First-principles data

We ran DFT (r2SCAN) on As substituting for Si (site 6 of 8) in orthorhombic Ge$_{3}$Si$_{4}$ (Imm2) (1 in 16) and found that its calculated gap between filled and empty levels is 0.000 eV.
When As substituting for P in trigonal Mo$_{4}$BCP$_{2}$ (P-3m1) (1 in 8) is calculated with DFT-PBEsol, the density of states within about 0.4 eV of the Fermi level is 0.651 states/eV per atom.